First-principles data

[harmonic transition-state theory on RPBE//rev-vdW-DF2] reaction Hf(N(CH3)2)3(Cp)* + H* → Hf(N(CH3)2)2(Cp)* + HN(CH3)2* on Si-terminated HfSi(210) (axes b < c < a) (remark: only an estimate, as no saddle converged): common logarithm of the rate constant of the forward reaction in s⁻¹ per site, at 200 °C and unit coverages = -7.4, common logarithm of the rate constant of the forward reaction in s⁻¹ per site, at 300 °C and unit coverages = -4.0, common logarithm of the rate constant of the forward reaction in s⁻¹ per site, at 400 °C and unit coverages = -1.7, log10 of the reverse reaction rate per site in s⁻¹ at unit coverages and 300 °C = -15.6
[harmonic transition-state theory on optB88-vdW//rev-vdW-DF2] the reaction HCHO* → HCO* + H* on Ru(0001) precovered with 1.3 cod per nm², 1.59 nm² cell, cod: 1,5-cyclooctadiene (remark: the same calculation in rev-vdW-DF2 missed its lab check on clean surfaces' barriers): lg(k_fwd/s⁻¹) at 200 °C = 10.4, lg(k_fwd/s⁻¹) at 300 °C = 10.9, lg(k_fwd/s⁻¹) at 400 °C = 11.3, log10 of the reverse reaction rate per site in s⁻¹ at unit coverages and 300 °C = 6.8
[harmonic transition-state theory on rev-vdW-DF2] surface step N(CH3)2* → CH3N* + CH3* on Al-terminated ZrAl3(110) with the D0₂₃ structure (remark: this method missed its lab check on barriers): lg(k_fwd/s⁻¹) at 200 °C = -7.3, lg(k_fwd/s⁻¹) at 300 °C = -3.5, lg(k_fwd/s⁻¹) at 400 °C = -0.8, log10 of the reverse reaction rate per site in s⁻¹ at unit coverages and 300 °C = -6.6
[harmonic transition-state theory on optB88-vdW//rev-vdW-DF2] the reaction Ru(EtCp)2* → Ru(cyclo[C(CHCH3)CHCHCHCH])(EtCp)* + H* on Al-terminated RuAl(100) precovered with 1.9 (EtCp) per nm², 1.61 nm² cell (remark: the same calculation in rev-vdW-DF2 missed its lab check on clean surfaces' barriers; the layer has a lower arrangement that the search missed; the layer rearranges into a higher form than its reference, and a lower one may exist; the search may have missed a lower arrangement of the layer; may be too fast, as any rise to the separated fragments isn't counted): lg(k_fwd/s⁻¹) at 200 °C = -4.0, lg(k_fwd/s⁻¹) at 300 °C = -1.1, lg(k_fwd/s⁻¹) at 400 °C = 0.9, log10(reaction probability per collision from the gas) at 300 °C, site blocking by the layer ignored = -8.9
[harmonic transition-state theory on r2SCAN+rVV10//rev-vdW-DF2] reaction Hf(MeCp)(NH)* → Hf(NH)* + (MeCp)* on Hf/N-terminated HfN(100) (remark: the same calculation in rev-vdW-DF2 missed its lab check on barriers; close to its periodic image, so may depend on the cell's size): lg(k_fwd/s⁻¹) at 200 °C = -7.4, lg(k_fwd/s⁻¹) at 300 °C = -4.0, lg(k_fwd/s⁻¹) at 400 °C = -1.7, log10 of the reverse reaction rate per site in s⁻¹ at unit coverages and 300 °C = 4.9
[harmonic transition-state theory on RPBE//rev-vdW-DF2] CO2* decomposition into CO* and O* on molybdenum (321) precovered with 9.0 CO nm⁻², 1.11 nm² cell (remark: the layer rearranges into a higher form than its reference, and a lower one may exist; the layer has a lower arrangement that the search missed; the barrier may be far too high, as the path may not begin at the reactant's lowest pose; the search may have missed a lower arrangement of the layer): lg(k_fwd/s⁻¹) at 200 °C = 9.2, lg(k_fwd/s⁻¹) at 300 °C = 10.0, lg(k_fwd/s⁻¹) at 400 °C = 10.6
[harmonic transition-state theory on optB88-vdW//rev-vdW-DF2] reaction Hdmap* → dmap* + H* on Al-terminated NiAl(100), Hdmap: 1-dimethylamino-2-propanol, dmap: 1-dimethylamino-2-propoxide (remark: the same calculation in rev-vdW-DF2 missed its lab check on barriers): lg(k_fwd/s⁻¹) at 200 °C = 13.0, lg(k_fwd/s⁻¹) at 300 °C = 13.1, lg(k_fwd/s⁻¹) at 400 °C = 13.1, log10 of the reverse reaction rate per site in s⁻¹ at unit coverages and 300 °C = -2.9, log10 of the probability of reaction per surface impingement from the gas at 300 °C = 0.0
[harmonic transition-state theory on r2SCAN+rVV10//rev-vdW-DF2] surface reaction CH2CH(CH)O_ads → CHCH(CH)O_ads + H_ads on single-crystal Ir(100) (remark: the same calculation in rev-vdW-DF2 missed its lab check on barriers): lg(k_fwd/s⁻¹) at 200 °C = 7.1, lg(k_fwd/s⁻¹) at 300 °C = 8.2, lg(k_fwd/s⁻¹) at 400 °C = 9.0, log10 of the reverse reaction rate per site in s⁻¹ at unit coverages and 300 °C = 6.1
[harmonic transition-state theory on r2SCAN+rVV10//rev-vdW-DF2] MoSi2(110) surface step SiF2(a) → SiF(a) + F(a) (tetragonal phase, Mo/Si-terminated) (remark: the same calculation in rev-vdW-DF2 missed its lab check on barriers): lg(k_fwd/s⁻¹) at 200 °C = 3.0, lg(k_fwd/s⁻¹) at 300 °C = 4.6, lg(k_fwd/s⁻¹) at 400 °C = 5.7, log10 of the reverse reaction rate per site in s⁻¹ at unit coverages and 300 °C = 8.3, log10 of the probability of reaction per surface impingement from the gas at 300 °C = 0.0
[harmonic transition-state theory on rev-vdW-DF2] the reaction AlCl3* → AlCl2* + Cl* on Ni(111) (remark: this method missed its lab check on barriers; it probably has a faster way to split; DFT didn't follow the whole path): lg(k_fwd/s⁻¹) at 200 °C = 12.1, lg(k_fwd/s⁻¹) at 300 °C = 12.2, lg(k_fwd/s⁻¹) at 400 °C = 12.2, log10 of the reverse reaction rate per site in s⁻¹ at unit coverages and 300 °C = 10.0, log10 of the probability of reaction per surface impingement from the gas at 300 °C = 0.0
[harmonic transition-state theory on optB88-vdW//rev-vdW-DF2] conversion of surface-bound Al(CH3)3Cl and WO2Cl into surface-bound Al(CH3)2Cl and WO2(CH3)Cl on W(110) (remark: the same calculation in rev-vdW-DF2 missed its lab check on barriers; a bond is so stretched that an adsorbate may be little more than its pieces; only an estimate, as no saddle converged): common logarithm of the rate constant of the forward reaction in s⁻¹ per site, at 200 °C and unit coverages = 1.2, common logarithm of the rate constant of the forward reaction in s⁻¹ per site, at 300 °C and unit coverages = 3.1, common logarithm of the rate constant of the forward reaction in s⁻¹ per site, at 400 °C and unit coverages = 4.4
[harmonic transition-state theory on RPBE//rev-vdW-DF2] the reaction RuF* → Ru* + F* on Ru/Si-terminated CsCl-type RuSi(110) precovered with 14.4 Ru per nm², 0.97 nm² cell (remark: the surface itself rearranges; the program warned about an electronic state): lg(k_fwd/s⁻¹) at 200 °C = 2.3, lg(k_fwd/s⁻¹) at 300 °C = 4.1, lg(k_fwd/s⁻¹) at 400 °C = 5.4, log10 of the reverse reaction rate per site in s⁻¹ at unit coverages and 300 °C = 6.1
[harmonic transition-state theory on optB88-vdW//rev-vdW-DF2] H atom transfer from adsorbed CH3CHCHC to the Al-terminated Ni2Al3(10-11) surface, leaving CH2CHCHC* (remark: the same calculation in rev-vdW-DF2 missed its lab check on barriers): lg(k_fwd/s⁻¹) at 200 °C = 2.3, lg(k_fwd/s⁻¹) at 300 °C = 3.9, lg(k_fwd/s⁻¹) at 400 °C = 5.1, log10 of the reverse reaction rate per site in s⁻¹ at unit coverages and 300 °C = 0.1
[harmonic transition-state theory on optB88-vdW//rev-vdW-DF2] the reaction SiH2I2* → SiH2I* + I* on Ni-terminated δ-Ni2Si(100) (axes b < a < c) precovered with 2.9 CH2CHCH2 per nm², 1.05 nm² cell (remark: the same calculation in rev-vdW-DF2 missed its lab check on clean surfaces' barriers; the layer rearranges into a higher form than its reference, and a lower one may exist; it may split as it lands; the barrier may be too high, as the path starts above the reactants' lowest state; the saddle has no imaginary mode on a rigid slab; the barrier may be too low, as DFT didn't follow the whole path): lg(k_fwd/s⁻¹) at 200 °C = 1.6, lg(k_fwd/s⁻¹) at 300 °C = 3.5, lg(k_fwd/s⁻¹) at 400 °C = 4.7
[harmonic transition-state theory on RPBE//rev-vdW-DF2] the reaction Si2Cl6* → 2 SiCl3* on Co/Si-terminated CoSi(100) precovered with 20.5 Co per nm², 1.17 nm² cell (remark: it may split as it lands; the path may rise further; only an estimate, as no saddle converged; may be too fast, as any rise to the separated fragments isn't counted; further bonds break past the saddle; the reactant is unbound in this method, so this means little): lg(k_fwd/s⁻¹) at 200 °C = 11.8, lg(k_fwd/s⁻¹) at 300 °C = 11.9, lg(k_fwd/s⁻¹) at 400 °C = 11.9
[harmonic transition-state theory on optB88-vdW//rev-vdW-DF2] reaction Al(CH3CH(CH2)CH3)(iPr-amd)* → Al(CH3CH(CH2)CH3)* + iPr-amd* on Al/Cu-terminated θ-CuAl2(101), iPr-amd: N,N'-diisopropylacetamidinate (remark: the same calculation in rev-vdW-DF2 missed its lab check on barriers; the barrier may be too low, as DFT didn't follow the whole path): lg(k_fwd/s⁻¹) at 200 °C = 0.8, lg(k_fwd/s⁻¹) at 300 °C = 3.0, lg(k_fwd/s⁻¹) at 400 °C = 4.5, log10 of the reverse reaction rate per site in s⁻¹ at unit coverages and 300 °C = 6.4